Computed values

ωB97M-V/SMD//B3LYP-D4 with no outer waters gives VO(H2O2)(O2)2⁻ (aq) (roughly pentagonal pyramidal, singlet, ligand bound by 4 O and 1 OH, protonated at O and coordinated O; ligand, in any protonation state: peroxide) a lowest Wiberg bond order from V to the ligand's O of 0.68, a highest Wiberg bond order from V to the ligand's O of 0.74, a Wiberg bond order from V to the ligand's OH of 0.24 and a V–oxo Wiberg bond index of 1.84.